DFT results

SrCa2Sn9 (P4/mmm) | DFT (r2SCAN) | CIE 1976 lightness: 93 | a* (CIELAB colour): -1 | colour coordinate b*: 3 | C* (CIELAB color): 3
YSc4S6 (Cmcm) | DFT (r2SCAN) | CIE 1976 lightness: 43 | a* (CIELAB colour): 30 | colour coordinate b*: -1 | C* (CIELAB color): 30
LaCuZn2Ga (No. 44) | DFT (r2SCAN) | CIE 1976 lightness: 80 | a* (CIELAB colour): 1 | colour coordinate b*: 1 | C* (CIELAB color): 2
SrPt2SnGe (No. 129) | DFT (r2SCAN) | CIE 1976 lightness: 82 | a* (CIELAB colour): -1 | colour coordinate b*: 6 | C* (CIELAB color): 6